Relaxed structures from a DFT study of AlI3 adsorbed on Al/Co-terminated CoAl(110) precovered with 3.3 PF3 per nm²

They can include metastable forms and reference structures, such as a clean host or a free molecule. Learned potentials proposed many of the starting structures, and made any amorphous part.

A slab (Al33Co32F9I3P3), relaxed in rev-vdW-DF2 with the first 32 atoms held:
80
Lattice="9.8332 0 0 -3.2777 9.2708 0 0 0 27.5" pbc="T T F"
Al 0 0 6
Co 2.458 0 6
Al 4.917 0 6
Co 7.375 0 6
Co -0.819 2.318 6
Al 1.639 2.318 6
Co 4.097 2.318 6
Al 6.555 2.318 6
Al -1.639 4.635 6
Co 0.819 4.635 6
Al 3.278 4.635 6
Co 5.736 4.635 6
Co -2.458 6.953 6
Al 0 6.953 6
Co 2.458 6.953 6
Al 4.917 6.953 6
Co 0.819 1.159 8.007
Al 3.278 1.159 8.007
Co 5.736 1.159 8.007
Al 8.194 1.159 8.007
Al 0 3.477 8.007
Co 2.458 3.477 8.007
Al 4.917 3.477 8.007
Co 7.375 3.477 8.007
Co -0.819 5.794 8.007
Al 1.639 5.794 8.007
Co 4.097 5.794 8.007
Al 6.555 5.794 8.007
Al -1.639 8.112 8.007
Co 0.819 8.112 8.007
Al 3.278 8.112 8.007
Co 5.736 8.112 8.007
Co 2.438 0.009 9.996
Co 7.354 0.016 9.999
Al 1.637 2.322 10.042
Co 4.097 2.318 10.027
Co 9.017 2.304 10.028
Co 0.825 4.634 10
Al 3.281 4.631 10.045
Co 5.733 4.638 10.024
Al 8.196 4.623 10.018
Co -2.45 6.948 9.968
Co 2.486 6.94 9.996
Al 0.017 6.963 9.967
Al 4.926 6.954 9.997
Al 1.629 9.269 10.013
Al 6.55 9.264 10.003
Al 6.553 2.323 10.055
Co -0.761 5.845 11.914
Co 0.807 8.073 11.914
Co 5.726 8.111 11.905
Al 3.258 1.143 12.029
Al 0.012 3.48 12.046
Co 2.475 3.468 12.034
Al 1.66 5.794 12.034
Al 6.619 5.798 12.023
Al -1.624 8.057 12.015
Al 3.268 8.114 11.999
Co 0.804 1.081 12.101
Co 5.696 1.116 12.114
Al 8.178 1.152 12.064
Al 4.925 3.477 12.077
Co 7.412 3.484 12.05
Co 4.175 5.84 12.102
P 0.873 0.688 14.115
P 5.519 0.907 14.143
P 4.299 6.194 14.122
Al -0.412 5.868 14.203
I 1.675 3.99 14.523
I 7.539 3.948 14.61
F -2.371 8.437 14.599
F 5.424 7.123 14.739
F 1.34 9.04 14.775
F 3.103 6.915 14.893
F 6.799 0.631 15.041
F 2.14 1.074 15.001
F 4.924 2.087 15.029
F -0.233 1.166 15.142
F 4.505 5.019 15.17
I -0.245 6.746 16.566

A slab (Al33Co32F9I3P3), relaxed in rev-vdW-DF2 with the first 32 atoms held:
80
Lattice="9.8332 0 0 -3.2777 9.2708 0 0 0 27.5" pbc="T T F"
Al 0 0 6
Co 2.458 0 6
Al 4.917 0 6
Co 7.375 0 6
Co -0.819 2.318 6
Al 1.639 2.318 6
Co 4.097 2.318 6
Al 6.555 2.318 6
Al -1.639 4.635 6
Co 0.819 4.635 6
Al 3.278 4.635 6
Co 5.736 4.635 6
Co -2.458 6.953 6
Al 0 6.953 6
Co 2.458 6.953 6
Al 4.917 6.953 6
Co 0.819 1.159 8.007
Al 3.278 1.159 8.007
Co 5.736 1.159 8.007
Al 8.194 1.159 8.007
Al 0 3.477 8.007
Co 2.458 3.477 8.007
Al 4.917 3.477 8.007
Co 7.375 3.477 8.007
Co -0.819 5.794 8.007
Al 1.639 5.794 8.007
Co 4.097 5.794 8.007
Al 6.555 5.794 8.007
Al -1.639 8.112 8.007
Co 0.819 8.112 8.007
Al 3.278 8.112 8.007
Co 5.736 8.112 8.007
Al 9.82 0.002 10.041
Co -0.8 2.309 10.012
Al 1.64 2.322 10.023
Co 4.084 2.318 10.011
Al 6.567 2.308 10.002
Al -1.619 4.646 9.996
Co 0.841 4.641 10.025
Al 3.289 4.628 9.991
Co 5.752 4.631 9.974
Al 4.913 6.95 9.984
Co -2.461 6.967 10.029
Co 2.437 6.956 9.991
Al 1.617 9.261 10.003
Co 4.103 9.253 10.005
Co 2.434 0.009 10.051
Al -0.007 6.962 10.054
Co 5.728 1.088 11.937
Co 7.459 3.5 11.94
Co 4.103 5.774 11.888
Al 3.229 1.197 12.034
Al 8.143 1.158 12.028
Al 5.019 3.44 11.976
Al 0.059 3.485 11.998
Al 1.677 5.792 12.021
Al 6.537 5.787 11.963
Al 3.277 8.07 11.987
Co 0.771 1.192 12.142
Co 2.55 3.505 12.119
Co -0.796 5.803 12.11
Co 5.682 8.039 12.13
Al -1.686 8.138 12.058
Co 0.804 8.103 12.128
Al 0.047 6.907 14.009
P 3.104 3.774 14.072
P 5.391 7.604 14.114
I 4.847 0.374 14.208
P 0.496 1.423 14.164
I 7.836 4.567 14.21
F 4.712 3.768 14.365
F 5.043 6.147 14.636
F 8.914 1.089 14.836
F 0.508 2.876 14.845
F 2.715 5.066 14.916
F 4.255 8.274 15.008
F 6.585 7.799 15.152
F 1.384 0.703 15.255
F 2.893 2.776 15.29
I 0.099 6.895 16.508

A slab (Al33Co32F9I3P3), relaxed in rev-vdW-DF2 with the first 32 atoms held:
80
Lattice="9.8332 0 0 -3.2777 9.2708 0 0 0 27.5" pbc="T T F"
Al 0 0 6
Co 2.458 0 6
Al 4.917 0 6
Co 7.375 0 6
Co -0.819 2.318 6
Al 1.639 2.318 6
Co 4.097 2.318 6
Al 6.555 2.318 6
Al -1.639 4.635 6
Co 0.819 4.635 6
Al 3.278 4.635 6
Co 5.736 4.635 6
Co -2.458 6.953 6
Al 0 6.953 6
Co 2.458 6.953 6
Al 4.917 6.953 6
Co 0.819 1.159 8.007
Al 3.278 1.159 8.007
Co 5.736 1.159 8.007
Al 8.194 1.159 8.007
Al 0 3.477 8.007
Co 2.458 3.477 8.007
Al 4.917 3.477 8.007
Co 7.375 3.477 8.007
Co -0.819 5.794 8.007
Al 1.639 5.794 8.007
Co 4.097 5.794 8.007
Al 6.555 5.794 8.007
Al -1.639 8.112 8.007
Co 0.819 8.112 8.007
Al 3.278 8.112 8.007
Co 5.736 8.112 8.007
Al -0.005 0.014 10.033
Co 2.442 0.001 9.982
Al 1.632 2.321 9.986
Co 4.113 2.296 9.998
Al 6.557 2.315 10.042
Co 9.002 2.332 10.004
Co 0.819 4.647 9.988
Al 3.289 4.624 10.023
Co 5.735 4.637 10.031
Al 8.18 4.645 10.015
Co 2.487 6.924 10.012
Al 4.927 6.946 10.045
Co -2.469 6.979 10.022
Al 0.012 6.97 9.972
Al 1.642 9.25 10.007
Co 4.095 9.262 10.028
Co 2.464 3.421 11.932
Co -0.78 5.871 11.932
Co 0.809 8.076 11.92
Al 3.275 1.113 11.986
Co 0.853 1.21 11.969
Al 8.165 1.2 12.016
Al 4.939 3.402 12.025
Al -0.038 3.549 12.004
Al 1.641 5.765 12.045
Al 3.295 8.048 12.026
Co 5.694 1.062 12.116
Co 7.384 3.508 12.051
Co 4.122 5.716 12.148
Al 6.583 5.829 12.056
Al -1.631 8.134 12.077
Co 5.736 8.174 12.134
P 5.339 0.615 14.083
I 1.441 2.578 14.134
P 4.114 5.276 14.157
Al -0.65 5.967 14.181
P 5.763 8.542 14.151
I 7.667 3.802 14.623
F 2.057 8.365 14.582
F 4.284 3.755 14.665
F 9.017 0.748 14.764
F 3.97 0.979 14.82
F 2.881 5.616 15.096
F 5.247 5.78 15.149
F 6.952 8.021 15.078
F 4.567 8.092 15.089
F 6.26 1.152 15.258
I -0.08 6.661 16.513

A slab (Al33Co32F9I3P3), relaxed in rev-vdW-DF2 with the first 32 atoms held:
80
Lattice="9.8332 0 0 -3.2777 9.2708 0 0 0 27.5" pbc="T T F"
Al 0 0 6
Co 2.458 0 6
Al 4.917 0 6
Co 7.375 0 6
Co -0.819 2.318 6
Al 1.639 2.318 6
Co 4.097 2.318 6
Al 6.555 2.318 6
Al -1.639 4.635 6
Co 0.819 4.635 6
Al 3.278 4.635 6
Co 5.736 4.635 6
Co -2.458 6.953 6
Al 0 6.953 6
Co 2.458 6.953 6
Al 4.917 6.953 6
Co 0.819 1.159 8.007
Al 3.278 1.159 8.007
Co 5.736 1.159 8.007
Al 8.194 1.159 8.007
Al 0 3.477 8.007
Co 2.458 3.477 8.007
Al 4.917 3.477 8.007
Co 7.375 3.477 8.007
Co -0.819 5.794 8.007
Al 1.639 5.794 8.007
Co 4.097 5.794 8.007
Al 6.555 5.794 8.007
Al -1.639 8.112 8.007
Co 0.819 8.112 8.007
Al 3.278 8.112 8.007
Co 5.736 8.112 8.007
Co 2.453 0.012 10.007
Co 7.347 0.012 10.009
Al 9.818 0.008 10.002
Co -0.795 2.317 10.011
Al 1.647 2.325 10.037
Co 4.122 2.298 10.024
Al 6.569 2.32 10.022
Co 0.812 4.631 9.985
Al 3.296 4.622 10
Co 5.745 4.647 10.013
Al 8.188 4.635 10.014
Al 4.916 6.943 10.024
Co 7.369 6.936 10.011
Al -0.015 6.954 9.989
Co 2.452 6.96 9.986
Al 1.638 9.267 10.035
Co 7.393 3.51 11.937
Al 1.66 5.769 11.938
Co 5.701 8.126 11.912
Al 8.194 1.179 12.042
Co 2.498 3.492 11.97
Al 4.988 3.45 12.037
Co 4.07 5.757 11.986
Co -0.792 5.853 12.022
Co 0.742 8.026 12.024
Al -1.727 8.172 11.975
Al 3.28 1.135 12.059
Co 5.734 1.127 12.131
Co 0.806 1.192 12.11
Al -0.004 3.536 12.098
Al 3.263 8.067 12.06
Al 6.579 5.816 12.324
P -0.067 6.945 13.671
P 5.846 0.991 14.17
P 0.842 1.281 14.151
I 3.481 4.683 14.305
F 6.495 6.113 14.265
F -1.061 7.666 14.736
F 2.22 1.231 14.945
F 7.244 1.248 14.887
F 0.274 2.568 14.903
F 0.806 6.28 14.854
F 2.254 8.897 14.918
F 0.081 0.213 15.032
F 4.974 1.894 15.135
Al 5.753 5.631 15.767
I 7.219 4.013 16.913
I 4.601 7.395 17.057

A slab (Al32Co32F9P3), relaxed in rev-vdW-DF2 with the first 32 atoms held:
76
Lattice="9.8332 0 0 -3.2777 9.2708 0 0 0 27.5" pbc="T T F"
Al 0 0 6
Co 2.458 0 6
Al 4.917 0 6
Co 7.375 0 6
Co -0.819 2.318 6
Al 1.639 2.318 6
Co 4.097 2.318 6
Al 6.555 2.318 6
Al -1.639 4.635 6
Co 0.819 4.635 6
Al 3.278 4.635 6
Co 5.736 4.635 6
Co -2.458 6.953 6
Al 0 6.953 6
Co 2.458 6.953 6
Al 4.917 6.953 6
Co 0.819 1.159 8.007
Al 3.278 1.159 8.007
Co 5.736 1.159 8.007
Al 8.194 1.159 8.007
Al 0 3.477 8.007
Co 2.458 3.477 8.007
Al 4.917 3.477 8.007
Co 7.375 3.477 8.007
Co -0.819 5.794 8.007
Al 1.639 5.794 8.007
Co 4.097 5.794 8.007
Al 6.555 5.794 8.007
Al -1.639 8.112 8.007
Co 0.819 8.112 8.007
Al 3.278 8.112 8.007
Co 5.736 8.112 8.007
Co 2.438 0.012 10.007
Co 7.359 0.012 10.008
Co -0.799 2.307 10.006
Al 1.638 2.32 10.025
Co 4.114 2.307 10.008
Al 6.558 2.321 10.022
Al -1.637 4.639 10.003
Co 0.823 4.633 9.985
Al 3.274 4.634 10.024
Co 5.718 4.651 10.006
Al -0.003 6.949 10.002
Co 2.476 6.938 10.007
Al 4.919 6.953 10.025
Co 7.371 6.956 9.986
Al 1.636 9.266 10.02
Al 6.555 9.267 10.024
Co 2.456 3.472 11.935
Co 7.389 3.497 11.916
Co -0.819 5.795 11.938
Co 0.801 8.086 11.914
Co 5.732 8.108 11.935
Al 3.282 1.145 12.048
Al 8.198 1.173 12.049
Al 4.929 3.484 12.049
Al 3.263 8.111 12.047
Co 0.817 1.157 12.116
Co 5.734 1.156 12.117
Al -0.012 3.508 12.099
Al 1.609 5.795 12.1
Co 4.095 5.791 12.116
Al 6.589 5.793 12.1
Al -1.629 8.084 12.1
P 0.843 1.185 14.162
P 5.764 1.193 14.164
P 4.109 5.824 14.162
F 7.143 1.074 14.947
F 2.227 1.274 14.944
F 5.226 2.467 14.95
F 3.696 7.147 14.944
F 4.981 0.114 15.013
F 0.115 2.342 14.97
F 3.193 4.834 14.995
F 5.45 5.559 14.971
F -3.03 9.246 14.996
